DFT results

formula	symmetry	theory	remark	energy of mixing from Pb4CdTe5 and Pb4CdSe5 in the I4/m structure [meV/atom]
Pb4CdTeSe4	I4/m	BEEF-vdW	doubtful: the cell and its end members may not have kept one structure	9.647